formula & space group & case & functional & result & lab value \\
\hline
Cs$_4$NiP$_3$PdSb & Imm2 & - & r²SCAN & r2SCAN-BTE phonon thermal conductivity at room temperature, maximised over all directions 0.34 W m⁻¹ K⁻¹ & - \\
stolzite (O$_4$PbW) & - & temperature: 300 & r²SCAN & r2SCAN-BTE phonon thermal conductivity at room temperature, maximised over all directions 1.44 W m⁻¹ K⁻¹; isotope-pure κ$_{ph}$ at room temperature, averaged over directions (BTE, r2SCAN) 1.42 W m⁻¹ K⁻¹; four-phonon scattering rate of heat-carrying phonons normalized to their total rate at room temperature (Boltzmann equation, r2SCAN functional) 16.8 %; thermal-conductivity-weighted median phonon mean free path at room temperature from r2SCAN BTE calculations 3.1 nm; κ$_L$ along a at room temperature (BTE, r2SCAN) 1.44 W m⁻¹ K⁻¹; b-axis κ$_l$ at room temperature obtained by solving the BTE with the r²SCAN functional 1.44 W m⁻¹ K⁻¹ & - \\
PtGe2O6 & P42/mnm & temperature: 300 & r²SCAN & r2SCAN-BTE phonon thermal conductivity at room temperature, maximised over all directions 44.16 W m⁻¹ K⁻¹; isotope-pure κ$_{ph}$ at room temperature, averaged over directions (BTE, r2SCAN) 37.13 W m⁻¹ K⁻¹; four-phonon scattering rate of heat-carrying phonons normalized to their total rate at room temperature (Boltzmann equation, r2SCAN functional) 3.6 %; thermal-conductivity-weighted median phonon mean free path at room temperature from r2SCAN BTE calculations 90.9 nm; κ$_L$ along a at room temperature (BTE, r2SCAN) 31.73 W m⁻¹ K⁻¹; b-axis κ$_l$ at room temperature obtained by solving the BTE with the r²SCAN functional 31.73 W m⁻¹ K⁻¹ & - \\
chalcopyrite As$_2$MgSn & - & temperature: 300 & r2SCAN+rVV10 & r2SCAN-BTE phonon thermal conductivity at room temperature, maximised over all directions 13.47 W m⁻¹ K⁻¹; isotope-pure κ$_{ph}$ at room temperature, averaged over directions (BTE, r2SCAN) 13.34 W m⁻¹ K⁻¹; four-phonon scattering rate of heat-carrying phonons normalized to their total rate at room temperature (Boltzmann equation, r2SCAN functional) 10.6 %; thermal-conductivity-weighted median phonon mean free path at room temperature from r2SCAN BTE calculations 283.8 nm; κ$_L$ along a at room temperature (BTE, r2SCAN) 12.89 W m⁻¹ K⁻¹; b-axis κ$_l$ at room temperature obtained by solving the BTE with the r²SCAN functional 12.89 W m⁻¹ K⁻¹ & - \\
GeO$_4$Si & Cmmm & temperature: 300, grain: 20 & r²SCAN & r2SCAN-BTE phonon thermal conductivity at room temperature, maximised over all directions 68.56 W m⁻¹ K⁻¹; isotope-pure κ$_{ph}$ at room temperature, averaged over directions (BTE, r2SCAN) 55.04 W m⁻¹ K⁻¹; four-phonon scattering rate of heat-carrying phonons normalized to their total rate at room temperature (Boltzmann equation, r2SCAN functional) 2.4 %; thermal-conductivity-weighted median phonon mean free path at room temperature from r2SCAN BTE calculations 63.6 nm; κ$_L$ along a at room temperature (BTE, r2SCAN) 47.82 W m⁻¹ K⁻¹; b-axis κ$_l$ at room temperature obtained by solving the BTE with the r²SCAN functional 41.32 W m⁻¹ K⁻¹ & - \\
orthorhombic CsH$_3$Mg & - & temperature: 300 & r²SCAN & r2SCAN-BTE phonon thermal conductivity at room temperature, maximised over all directions 2.96 W m⁻¹ K⁻¹; isotope-pure κ$_{ph}$ at room temperature, averaged over directions (BTE, r2SCAN) 2.45 W m⁻¹ K⁻¹; four-phonon scattering rate of heat-carrying phonons normalized to their total rate at room temperature (Boltzmann equation, r2SCAN functional) 12.0 %; thermal-conductivity-weighted median phonon mean free path at room temperature from r2SCAN BTE calculations 50.5 nm; κ$_L$ along a at room temperature (BTE, r2SCAN) 2.25 W m⁻¹ K⁻¹; b-axis κ$_l$ at room temperature obtained by solving the BTE with the r²SCAN functional 2.96 W m⁻¹ K⁻¹ & - \\
CaMg2H6 & P-31m & temperature: 300 & r²SCAN & r2SCAN-BTE phonon thermal conductivity at room temperature, maximised over all directions 8.72 W m⁻¹ K⁻¹; isotope-pure κ$_{ph}$ at room temperature, averaged over directions (BTE, r2SCAN) 8.92 W m⁻¹ K⁻¹; four-phonon scattering rate of heat-carrying phonons normalized to their total rate at room temperature (Boltzmann equation, r2SCAN functional) 4.1 %; thermal-conductivity-weighted median phonon mean free path at room temperature from r2SCAN BTE calculations 18.6 nm; κ$_L$ along a at room temperature (BTE, r2SCAN) 8.72 W m⁻¹ K⁻¹; b-axis κ$_l$ at room temperature obtained by solving the BTE with the r²SCAN functional 8.72 W m⁻¹ K⁻¹ & - \\
INaO$_3$ & R3c & temperature: 300 & r²SCAN & r2SCAN-BTE phonon thermal conductivity at room temperature, maximised over all directions 1.21 W m⁻¹ K⁻¹; isotope-pure κ$_{ph}$ at room temperature, averaged over directions (BTE, r2SCAN) 1.19 W m⁻¹ K⁻¹; four-phonon scattering rate of heat-carrying phonons normalized to their total rate at room temperature (Boltzmann equation, r2SCAN functional) 16.0 %; thermal-conductivity-weighted median phonon mean free path at room temperature from r2SCAN BTE calculations 7.2 nm; κ$_L$ along a at room temperature (BTE, r2SCAN) 1.18 W m⁻¹ K⁻¹; b-axis κ$_l$ at room temperature obtained by solving the BTE with the r²SCAN functional 1.18 W m⁻¹ K⁻¹ & - \\
AsBiO$_4$ & I4$_1$/amd & temperature: 300 & r²SCAN & r2SCAN-BTE phonon thermal conductivity at room temperature, maximised over all directions 4.27 W m⁻¹ K⁻¹; isotope-pure κ$_{ph}$ at room temperature, averaged over directions (BTE, r2SCAN) 3.13 W m⁻¹ K⁻¹; four-phonon scattering rate of heat-carrying phonons normalized to their total rate at room temperature (Boltzmann equation, r2SCAN functional) 12.8 %; thermal-conductivity-weighted median phonon mean free path at room temperature from r2SCAN BTE calculations 10.3 nm; κ$_L$ along a at room temperature (BTE, r2SCAN) 2.55 W m⁻¹ K⁻¹; b-axis κ$_l$ at room temperature obtained by solving the BTE with the r²SCAN functional 2.55 W m⁻¹ K⁻¹ & - \\
Ga$_2$MgN$_4$Si & I$\bar{4}$2m & - & r²SCAN & r2SCAN-BTE phonon thermal conductivity at room temperature, maximised over all directions 89.00 W m⁻¹ K⁻¹; relative increase in r²SCAN κ$_{lat}$ at room temperature on removing phonon-isotope scattering 6.9 % & - \\
AlAsSi$_2$ & R3m & temperature: 300 & r²SCAN & r2SCAN-BTE phonon thermal conductivity at room temperature, maximised over all directions 73.33 W m⁻¹ K⁻¹; isotope-pure κ$_{ph}$ at room temperature, averaged over directions (BTE, r2SCAN) 68.12 W m⁻¹ K⁻¹; four-phonon scattering rate of heat-carrying phonons normalized to their total rate at room temperature (Boltzmann equation, r2SCAN functional) 7.4 %; thermal-conductivity-weighted median phonon mean free path at room temperature from r2SCAN BTE calculations 266.4 nm; κ$_L$ along a at room temperature (BTE, r2SCAN) 73.33 W m⁻¹ K⁻¹; b-axis κ$_l$ at room temperature obtained by solving the BTE with the r²SCAN functional 73.33 W m⁻¹ K⁻¹ & - \\
GaNOZn & P3m1 & temperature: 300, grain: 20 & r²SCAN & r2SCAN-BTE phonon thermal conductivity at room temperature, maximised over all directions 74.78 W m⁻¹ K⁻¹; isotope-pure κ$_{ph}$ at room temperature, averaged over directions (BTE, r2SCAN) 75.96 W m⁻¹ K⁻¹; four-phonon scattering rate of heat-carrying phonons normalized to their total rate at room temperature (Boltzmann equation, r2SCAN functional) 7.0 %; thermal-conductivity-weighted median phonon mean free path at room temperature from r2SCAN BTE calculations 371.6 nm; κ$_L$ along a at room temperature (BTE, r2SCAN) 74.78 W m⁻¹ K⁻¹; b-axis κ$_l$ at room temperature obtained by solving the BTE with the r²SCAN functional 74.78 W m⁻¹ K⁻¹ & - \\
InAlP2 & P-4m2 & temperature: 300 & r2SCAN+rVV10 & r2SCAN-BTE phonon thermal conductivity at room temperature, maximised over all directions 41.84 W m⁻¹ K⁻¹; isotope-pure κ$_{ph}$ at room temperature, averaged over directions (BTE, r2SCAN) 37.72 W m⁻¹ K⁻¹; four-phonon scattering rate of heat-carrying phonons normalized to their total rate at room temperature (Boltzmann equation, r2SCAN functional) 8.0 %; thermal-conductivity-weighted median phonon mean free path at room temperature from r2SCAN BTE calculations 295.2 nm; κ$_L$ along a at room temperature (BTE, r2SCAN) 41.84 W m⁻¹ K⁻¹; b-axis κ$_l$ at room temperature obtained by solving the BTE with the r²SCAN functional 41.84 W m⁻¹ K⁻¹ & - \\
O$_3$Sc$_2$ & R$\bar{3}$c & temperature: 300 & r²SCAN & r2SCAN-BTE phonon thermal conductivity at room temperature, maximised over all directions 15.82 W m⁻¹ K⁻¹; isotope-pure κ$_{ph}$ at room temperature, averaged over directions (BTE, r2SCAN) 15.78 W m⁻¹ K⁻¹; four-phonon scattering rate of heat-carrying phonons normalized to their total rate at room temperature (Boltzmann equation, r2SCAN functional) 4.0 %; thermal-conductivity-weighted median phonon mean free path at room temperature from r2SCAN BTE calculations 51.7 nm; κ$_L$ along a at room temperature (BTE, r2SCAN) 15.82 W m⁻¹ K⁻¹; b-axis κ$_l$ at room temperature obtained by solving the BTE with the r²SCAN functional 15.82 W m⁻¹ K⁻¹ & O3Sc2 (cubic, Ia-3): thermal conductivity = 18 W/(m K) \\
Al$_3$BiKSb$_3$Sn & P3m1 & temperature: 300 & r²SCAN & r2SCAN-BTE phonon thermal conductivity at room temperature, maximised over all directions 6.84 W m⁻¹ K⁻¹; isotope-pure κ$_{ph}$ at room temperature, averaged over directions (BTE, r2SCAN) 5.00 W m⁻¹ K⁻¹; four-phonon scattering rate of heat-carrying phonons normalized to their total rate at room temperature (Boltzmann equation, r2SCAN functional) 17.5 %; thermal-conductivity-weighted median phonon mean free path at room temperature from r2SCAN BTE calculations 41.2 nm; κ$_L$ along a at room temperature (BTE, r2SCAN) 6.84 W m⁻¹ K⁻¹; b-axis κ$_l$ at room temperature obtained by solving the BTE with the r²SCAN functional 6.84 W m⁻¹ K⁻¹ & - \\
AsCd$_2$Sb & P2$_1$2$_1$2$_1$ & temperature: 300 & r2SCAN+rVV10 & r2SCAN-BTE phonon thermal conductivity at room temperature, maximised over all directions 1.10 W m⁻¹ K⁻¹; isotope-pure κ$_{ph}$ at room temperature, averaged over directions (BTE, r2SCAN) 0.99 W m⁻¹ K⁻¹; four-phonon scattering rate of heat-carrying phonons normalized to their total rate at room temperature (Boltzmann equation, r2SCAN functional) 14.0 %; thermal-conductivity-weighted median phonon mean free path at room temperature from r2SCAN BTE calculations 53.5 nm; κ$_L$ along a at room temperature (BTE, r2SCAN) 0.90 W m⁻¹ K⁻¹; b-axis κ$_l$ at room temperature obtained by solving the BTE with the r²SCAN functional 0.97 W m⁻¹ K⁻¹ & - \\
CrN$_2$ & P6$_3$/mmc & - & r²SCAN & r2SCAN-BTE phonon thermal conductivity at room temperature, maximised over all directions 203.99 W m⁻¹ K⁻¹ & - \\
Ag2ZnPtO4 & P2/m & temperature: 300, grain: 50 & r²SCAN & r2SCAN-BTE phonon thermal conductivity at room temperature, maximised over all directions 16.63 W m⁻¹ K⁻¹; isotope-pure κ$_{ph}$ at room temperature, averaged over directions (BTE, r2SCAN) 13.09 W m⁻¹ K⁻¹; four-phonon scattering rate of heat-carrying phonons normalized to their total rate at room temperature (Boltzmann equation, r2SCAN functional) 20.7 %; thermal-conductivity-weighted median phonon mean free path at room temperature from r2SCAN BTE calculations 58.4 nm; κ$_L$ along a at room temperature (BTE, r2SCAN) 6.86 W m⁻¹ K⁻¹; b-axis κ$_l$ at room temperature obtained by solving the BTE with the r²SCAN functional 15.24 W m⁻¹ K⁻¹ & - \\
B$_4$WY & Pbam & temperature: 300 & r²SCAN & r2SCAN-BTE phonon thermal conductivity at room temperature, maximised over all directions 55.40 W m⁻¹ K⁻¹; isotope-pure κ$_{ph}$ at room temperature, averaged over directions (BTE, r2SCAN) 44.54 W m⁻¹ K⁻¹; four-phonon scattering rate of heat-carrying phonons normalized to their total rate at room temperature (Boltzmann equation, r2SCAN functional) 1.7 %; thermal-conductivity-weighted median phonon mean free path at room temperature from r2SCAN BTE calculations 248.3 nm; κ$_L$ along a at room temperature (BTE, r2SCAN) 37.17 W m⁻¹ K⁻¹; b-axis κ$_l$ at room temperature obtained by solving the BTE with the r²SCAN functional 33.59 W m⁻¹ K⁻¹ & - \\
MgAl2SiAs4 & Pmc21 & - & r²SCAN & r2SCAN-BTE phonon thermal conductivity at room temperature, maximised over all directions 24.57 W m⁻¹ K⁻¹ & - \\
Li2CeP2 & P-3m1 & temperature: 300, grain: 50 & r2SCAN+rVV10 & r2SCAN-BTE phonon thermal conductivity at room temperature, maximised over all directions 12.04 W m⁻¹ K⁻¹; isotope-pure κ$_{ph}$ at room temperature, averaged over directions (BTE, r2SCAN) 10.75 W m⁻¹ K⁻¹; four-phonon scattering rate of heat-carrying phonons normalized to their total rate at room temperature (Boltzmann equation, r2SCAN functional) 4.7 %; thermal-conductivity-weighted median phonon mean free path at room temperature from r2SCAN BTE calculations 71.8 nm; κ$_L$ along a at room temperature (BTE, r2SCAN) 12.04 W m⁻¹ K⁻¹; b-axis κ$_l$ at room temperature obtained by solving the BTE with the r²SCAN functional 12.04 W m⁻¹ K⁻¹ & - \\
NdMoN3 & Pna21 & temperature: 300 & r²SCAN & r2SCAN-BTE phonon thermal conductivity at room temperature, maximised over all directions 5.93 W m⁻¹ K⁻¹; isotope-pure κ$_{ph}$ at room temperature, averaged over directions (BTE, r2SCAN) 5.29 W m⁻¹ K⁻¹; four-phonon scattering rate of heat-carrying phonons normalized to their total rate at room temperature (Boltzmann equation, r2SCAN functional) 3.9 %; thermal-conductivity-weighted median phonon mean free path at room temperature from r2SCAN BTE calculations 58.7 nm; κ$_L$ along a at room temperature (BTE, r2SCAN) 4.05 W m⁻¹ K⁻¹; b-axis κ$_l$ at room temperature obtained by solving the BTE with the r²SCAN functional 5.93 W m⁻¹ K⁻¹ & - \\
Ge$_7$O$_{16}$Ti & Cmmm & temperature: 300 & r²SCAN & r2SCAN-BTE phonon thermal conductivity at room temperature, maximised over all directions 31.04 W m⁻¹ K⁻¹; isotope-pure κ$_{ph}$ at room temperature, averaged over directions (BTE, r2SCAN) 28.24 W m⁻¹ K⁻¹; four-phonon scattering rate of heat-carrying phonons normalized to their total rate at room temperature (Boltzmann equation, r2SCAN functional) 4.0 %; thermal-conductivity-weighted median phonon mean free path at room temperature from r2SCAN BTE calculations 77.3 nm; κ$_L$ along a at room temperature (BTE, r2SCAN) 25.27 W m⁻¹ K⁻¹; b-axis κ$_l$ at room temperature obtained by solving the BTE with the r²SCAN functional 25.69 W m⁻¹ K⁻¹ & - \\
4H-CSi & - & temperature: 300 & r²SCAN & r2SCAN-BTE phonon thermal conductivity at room temperature, maximised over all directions 425.54 W m⁻¹ K⁻¹; isotope-pure κ$_{ph}$ at room temperature, averaged over directions (BTE, r2SCAN) 446.28 W m⁻¹ K⁻¹; four-phonon scattering rate of heat-carrying phonons normalized to their total rate at room temperature (Boltzmann equation, r2SCAN functional) 1.1 %; thermal-conductivity-weighted median phonon mean free path at room temperature from r2SCAN BTE calculations 679.0 nm; κ$_L$ along a at room temperature (BTE, r2SCAN) 425.54 W m⁻¹ K⁻¹; b-axis κ$_l$ at room temperature obtained by solving the BTE with the r²SCAN functional 425.54 W m⁻¹ K⁻¹ & thermal conductivity = 4.8 W/(cm K) (4H, single crystal, 5e+15 carriers per cm³, in the basal plane, 298 K, n-type, steady-state temperature difference) \\